Calculated properties

compound, case, theory, remark, relative energy vs. surface O [eV]
Si-terminated tetragonal MoSi2(112) with subsurface interstitial O, "O coverage 9.7 atoms/nm² (8 per cell), most weakly bound atom at its most stable subsurface site within 2.15 Å of the surface, the rest staying adsorbed", rev-vdW-DF2, "this method missed its lab check on pure metals; the layer reconstructs the surface, and other reconstructions may be lower; a whole plane shifted sideways, so it may depend on the slab's size; metastable, as a structure with a displaced host atom lies over 1 eV lower; reference state: metastable, as a structure with another adatom moved lies lower", 1.00
subsurface interstitial O under the Al/Co-terminated CoAl(110) surface, "the most weakly bound atom of an adsorbed layer of 4.4 O atoms/nm² (3 per cell), with the others left on the surface, most stable site up to 2.15 Å deep", r²SCAN+rVV10 on rescaled rev-vdW-DF2 geometries, the same calculation in rev-vdW-DF2 missed its lab check on pure metals; the slab may have a lower magnetic state, 1.73
O at a subsurface interstitial site of Cu(100), "O coverage 5.1 atoms/nm² (3 per cell), most weakly bound atom at its most stable subsurface site within 2.15 Å of the surface, the rest staying adsorbed", BEEF-vdW on rescaled rev-vdW-DF2 geometries, the same calculation in rev-vdW-DF2 missed its lab check on pure metals, 1.06
O at a subsurface interstitial site of the N-terminated ε-phase TaN(10-11) surface, "weakest-bound O at 9.5 atoms/nm² (8/cell), most stable site at 2.15–4.3 Å depth, others still adsorbed", r²SCAN+rVV10 on rescaled rev-vdW-DF2 geometries, "the same calculation in rev-vdW-DF2 missed its lab check on pure metals; the layer reconstructs the surface, and other reconstructions may be lower; a whole plane shifted sideways, so it may depend on the slab's size; metastable, as a structure with a displaced host atom lies lower; reference state: metastable, as a structure with a displaced host atom lies lower", 1.46